Computed values

Ag8CuSn3 (P3m1) was studied in DFT-r2SCAN, where its density equals 9.119 g/cc, its ⟨d_NN⟩ equals 2.862 Å, its lattice parameter a equals 3.058 Å, its unit-cell parameter c equals 28.85 Å and its average distance from the Sn site to its first coordination shell equals 3.059 Å.
Within DFT-r2SCAN, V6NiPd (No. 200) is found to have a density of 7.447 g/cc, a ⟨d_NN⟩ of 2.392 Å, a lattice parameter a of 4.717 Å and a mean Ni-site bond distance (CN = 12) of 2.626 Å.
Al5N3PAs (No. 20) was studied in DFT-HSE06, where its density equals 3.357 g/cc, its ⟨d_NN⟩ equals 2.061 Å, its lattice parameter a equals 4.907 Å, its unit-cell parameter b equals 23.23 Å and its unit-cell parameter c equals 4.908 Å.
lanthanum manganese oxide (No. 12) was studied in DFT-r2SCAN (remark: not the ground state), where its density equals 6.616 g/cc, its ⟨d_NN⟩ equals 1.992 Å, its lattice parameter a equals 9.540 Å, its unit-cell parameter b equals 5.474 Å, its unit-cell parameter c equals 5.577 Å and its lattice parameter β (conventional cell) equals 123.5 °. In experiments on LaMnO3 (Pnma), the density is 6.84 g/cm³.
YScPt2 (No. 123) was studied in DFT-r2SCAN, where its density equals 11.21 g/cc, its ⟨d_NN⟩ equals 2.889 Å, its lattice parameter a equals 3.357 Å, its unit-cell parameter c equals 6.889 Å and its mean Sc-site bond distance (CN = 8) equals 2.842 Å.
Within DFT-r2SCAN, SrVSbO6 (No. 2) (P-1 ordered phase, 33% dissimilar pairs) is found to have a density of 4.702 g/cc, a ⟨d_NN⟩ of 1.890 Å, a lattice parameter a of 5.208 Å, a unit-cell parameter b of 7.293 Å and a unit-cell parameter c of 7.517 Å.
Within DFT-PBEsol, Sr2Mn4SnSi3 (Amm2) is found to have a density of 5.491 g/cc, a ⟨d_NN⟩ of 2.539 Å, a lattice parameter a of 5.763 Å, a unit-cell parameter b of 5.729 Å, a unit-cell parameter c of 10.96 Å and a mean Sn-site bond distance (CN = 4) of 2.575 Å.
Within DFT-PBEsol, Sn4Hg3PbSe2Te6 (No. 6) is found to have a density of 8.009 g/cc, a ⟨d_NN⟩ of 2.980 Å, a lattice parameter a of 7.490 Å, a unit-cell parameter b of 4.352 Å, a unit-cell parameter c of 14.28 Å and a lattice parameter β (conventional cell) of 100.5 °.